{"formula": "Fe2Pd6Au", "sg": "C2/m", "xc": "r2SCAN", "modulus of rigidity (G) [GPa]": 53.9, "Young's modulus [GPa]": 147, "lateral contraction ratio ν": 0.36, "D_calc [g/cm3]": 11.8, "bulk modulus [GPa]": 178, "A^U": 1.6}
{"formula": "Hf4GaC2", "sg": "Cmcm", "xc": "r2SCAN", "modulus of rigidity (G) [GPa]": 118, "Young's modulus [GPa]": 288, "lateral contraction ratio ν": 0.23, "D_calc [g/cm3]": 12.2, "bulk modulus [GPa]": 175, "A^U": 0.25}